First-principles data

PBEsol predicts that ordered ZnS0.625Se0.375 [P3m1, No. 156] (ε_[1-100] = -1%, uniaxial) has a mean atomic volume of 20 Å3/atom.

PET-OMAD-S (machine-learned potential) predicts that Ba2ZrTiO6 [Fm-3m] (-0.5% uniaxial strain along [110]) has a mean atomic volume of 13 Å3/atom.